[LAK on r²SCAN geometries] amorphous phase of In-Ga-Zn-O with 5:1:6 cation stoichiometry, Zn atom (bonded to 5 O; to 4 O without the defect; 3.92 Å from the defect) at interstitial H (charge -1; as a hydroxyl; nearest metals Zn at 2.4 Å, Zn at 2.5 Å, In at 2.6 Å, In at 2.6 Å and In at 3.1 Å) (remark: such values missed their lab check; a learned potential made the glass; it may ionize in a larger cell; metals trap two of the electrons, and in HSE06 such forms are almost never as stable as charge +1; includes a lasting rearrangement of the glass): ⁶⁷Zn NQCC (C_Q) = 18.7 MHz
[r²SCAN-D4//ωB97X-D3(BJ)] gas-phase ion-pair formation e⁻ + SiMe3(nPr) → SiMe3⁺ + nPr⁻ + e⁻ (remark: not checked against measurements): 0 K thermochemical limit for the reaction = 9.94 eV
[HSE06] tetragonal GeSi₃ (P-4m2), Mn substitutional on Si, ordered alloy, host site 2g (neighbors: 2 × Si, 2 × Ge, ⟨d⟩ = 2.38 Å) (remark: this method missed its lab check on levels): zero-phonon line (ZPL) for electron capture at q = 0 = 0.47 eV
[r²SCAN ΔSCF on r²SCAN+rVV10 geometries] clean MgO(100) surface, Zr atom (bonded to 4 Cl, and to O of the surface) of intact adsorbed ZrCl4, adsorbed at a surface density of 0.71 × 10¹⁴ per cm² (remark: its lab check passed, but had no case like this; its calibration, in a metal, may not carry over; a bond of the surface opens; less sure, as electrons probably drifted into a level that the hole pulls down; less sure for a transition metal in a compound): Zr 3d5/2 BE (vs. E_vac of the adsorbate-free surface, one-point calibration to experiment) = 186.93 eV